r2SCAN predicts that the (100) surface of BaNi2P8 [Fm-3m] (spin polarisation off) (remark: perhaps lowered by a distortion) has a surface energy per unit area of 0.28 J m-2. r2SCAN gives the (11-1) surface of LaAsO [P21/m] a surface energy per unit area of 0.67 J m-2. r2SCAN gives the (114) surface of FeAlN2 [P-4m2] a surface energy per unit area of 2.12 J m-2. r2SCAN gives the (010) surface of Hf2Zr2CuAu [Cmmm] a surface energy per unit area of 1.67 J m-2. r2SCAN+rVV10 gives the (-111) surface of C10H17 [P-1] a surface energy per unit area of 0.09 J m-2. r2SCAN+rVV10 gives the (212) surface of TlCdAsSe3 [Pmn21] a surface energy per unit area of 0.38 J m-2. r2SCAN+rVV10 gives the (110) surface of Mg2CdZnSe4 [I-42m] a surface energy per unit area of 0.57 J m-2. PBEsol gives the (111) surface of Hf5Mo3O [P4/mmm] (remark: perhaps lowered by a distortion) a surface energy per unit area of 2.21 J m-2.